Simulation summary

| compound | system | functional | remark | isotropic hyperfine constant a(²⁹Si) [MHz] | anisotropic ²⁹Si hyperfine constant b (A∥ = a + 2b) [MHz] |
|---|---|---|---|---|---|
| 4H-silicon carbide | Be–P defect pair (Be<sub>Si</sub>–P<sub>Si</sub>), 4H polytype, charge 0, spin 1/2, on the hexagonal site of Si and the quasi-cubic site of Si, about C1 symmetry, nucleus: Si with 4 C at 1.86 to 1.90 Å, 1.86 Å from the atom with the most spin, the 2nd highest in isotropic coupling's size of 3 such | HSE | the isotropic part lacks core polarization | 25.9 | 0.87 |